First-principles data

CoO₂Pt(11-20) in No. 166, 5.6 Å thick film; r²SCAN+rVV10; density of states N(E) averaged over approximately E_F ± 0.2 eV 0.369 states/eV per atom
epsilon-Ag₃Sn(100) in No. 59, 4.8 Å thick film; PBEsol; density of states N(E) averaged over approximately E_F ± 0.2 eV 0.472 states/eV per atom
AgAl in No. 166; PBE; density of states N(E) averaged over approximately E_F ± 0.2 eV 0.293 states/eV per atom
MgNi2Ga in Fm-3m, (110) surface, 6.2 Å film; r²SCAN; density of states N(E) averaged over approximately E_F ± 0.2 eV 0.559 states/eV per atom
Ge₂NiTi(100) in No. 31, 5.8 Å thick film; PBEsol; density of states N(E) averaged over approximately E_F ± 0.2 eV 0.794 states/eV per atom
iridium ditelluride, (100)-oriented film, roughly 10 Å in thickness, outermost Te sites occupied by S; PBE; density of states N(E) averaged over approximately E_F ± 0.2 eV 0.677 states/eV per atom
Cu₃Pt(110) in No. 47, 6.5 Å thick film; PBEsol (remark: doubtful); density of states N(E) averaged over approximately E_F ± 0.2 eV 0.381 states/eV per atom
Co₂NiSi₂V(010) in No. 11, 5.3 Å thick film; PBE; density of states N(E) averaged over approximately E_F ± 0.2 eV 1.000 states/eV per atom
AuCuIn(001) in No. 63, 9.1 Å thick film; PBE; density of states N(E) averaged over approximately E_F ± 0.2 eV 0.414 states/eV per atom
Co₂FePt₃(010) in No. 12, 5.7 Å thick film; WC; density of states N(E) averaged over approximately E_F ± 0.2 eV 1.361 states/eV per atom; spin polarization near the Fermi level -72.89 %; highest spin moment of any atom 3.363 μB
S₆Sn₂V in No. 12, nanosheet, layer number N = 1; PBE+D3(BJ); density of states N(E) averaged over approximately E_F ± 0.2 eV 0.362 states/eV per atom; spin polarization near the Fermi level 97.26 %; highest spin moment of any atom 0.984 μB
CMoW(11-20) in No. 156, 6.1 Å thick film; PBEsol; density of states N(E) averaged over approximately E_F ± 0.2 eV 0.818 states/eV per atom
AlTa, (110)-oriented film, ≈12-Å-thick layer, film plane {100} in the underlying cubic frame, outermost Al exchanged for In; PBEsol; density of states N(E) averaged over approximately E_F ± 0.2 eV 0.520 states/eV per atom
GeNiPtSi(100) in No. 31, 7.1 Å thick film; PBE; density of states N(E) averaged over approximately E_F ± 0.2 eV 0.422 states/eV per atom
trigonal barium disilicide(11-20), 8.2 Å thick film; RPBE; density of states N(E) averaged over approximately E_F ± 0.2 eV 0.340 states/eV per atom
PdAuSn2 in P-3m1, (10-10) surface, 14.6 Å film; PBE (remark: doubtful: the k-mesh, or the interpolation on it, may be too coarse); density of states N(E) averaged over approximately E_F ± 0.2 eV 0.453 states/eV per atom
BaMgSi in P4/nmm, (100) surface, 11.5 Å film; r²SCAN; density of states N(E) averaged over approximately E_F ± 0.2 eV 0.181 states/eV per atom
rock-salt AlAs in Fm-3m, (001) surface, 7.9 Å film; PBEsol; density of states N(E) averaged over approximately E_F ± 0.2 eV 0.539 states/eV per atom
BiIn₂Sb in No. 99, nanosheet, number of layers: 2; PBEsol+D3 (remark: doubtful); density of states N(E) averaged over approximately E_F ± 0.2 eV 0.278 states/eV per atom
RuIr3O8 in Cmmm, (100) surface, 9.5 Å film; PBEsol; density of states N(E) averaged over approximately E_F ± 0.2 eV 0.618 states/eV per atom
Au₂BiIn(11-20) in No. 187, 8.8 Å thick film; PBE (remark: doubtful); density of states N(E) averaged over approximately E_F ± 0.2 eV 0.514 states/eV per atom
B1 hafnium nitride(001), 9.1 Å thick film; PBEsol; density of states N(E) averaged over approximately E_F ± 0.2 eV 0.457 states/eV per atom
diniobium carbide(100) in No. 62, 10.9 Å thick film; PBEsol; density of states N(E) averaged over approximately E_F ± 0.2 eV 0.710 states/eV per atom
FeB-type TiSi in Pnma, (100) surface, 16.3 Å film; r²SCAN+rVV10; density of states N(E) averaged over approximately E_F ± 0.2 eV 0.445 states/eV per atom
AgAl₂Ti in No. 123; PBEsol; density of states N(E) averaged over approximately E_F ± 0.2 eV 0.553 states/eV per atom; mean magnitude of the group velocity on the Fermi surface 4.011 10⁵ m/s; VRH shear modulus G 50.25 GPa; polycrystalline Young's modulus (Hill) 132.0 GPa; elastic modulus C11 200.3 GPa; elastic modulus C12 52.12 GPa
NbW₂(10-10) in No. 164, 15.6 Å thick film; PBEsol; density of states N(E) averaged over approximately E_F ± 0.2 eV 0.671 states/eV per atom
PtRu(11-20) in No. 187, 5.5 Å thick film; r²SCAN; density of states N(E) averaged over approximately E_F ± 0.2 eV 1.518 states/eV per atom
Fe₃Ni₂, (110)-oriented film, ≈8-Å-thick layer, film plane {321} in the underlying cubic frame, outermost Fe exchanged for Ru; PBEsol; density of states N(E) averaged over approximately E_F ± 0.2 eV 1.094 states/eV per atom; spin polarization near the Fermi level -30.95 %; highest spin moment of any atom 2.695 μB
hafnium monosilicide(10-10) in No. 194, 6.4 Å thick film; PW91 (remark: doubtful); density of states N(E) averaged over approximately E_F ± 0.2 eV 0.310 states/eV per atom
D1a MoNi₄(110), 8.1 Å thick film; PBE; density of states N(E) averaged over approximately E_F ± 0.2 eV 1.318 states/eV per atom
MoTaW(100) in No. 42, 4.8 Å thick film; r²SCAN; density of states N(E) averaged over approximately E_F ± 0.2 eV 1.278 states/eV per atom
Au in Fm-3m, (111) surface, 11.8 Å film; MS2; density of states N(E) averaged over approximately E_F ± 0.2 eV 0.298 states/eV per atom